formula & symmetry & method & proportion of κ$_L$ due to wave-like phonon tunnelling at 600 K (Boltzmann equation, r2SCAN) [%] & lattice thermal conductivity anisotropy ratio κ$_{max}$/κ$_{min}$ at 600 K (BTE, r2SCAN) & lattice thermal conductivity along the least conductive direction at 600 K (BTE, r2SCAN) [W/mK] & average phonon linewidth-to-frequency ratio at 600 K from the Boltzmann transport equation with r2SCAN [%] & directionally averaged lattice contribution to the thermal conductivity at 600 K (DFT, r2SCAN) [W/mK] \\
\hline
Al$_{10}$MgO$_{16}$ & R3m & Boltzmann equation in r2SCAN & 15.00 & 1.11 & 10.66 & 1.90 & 11.4 \\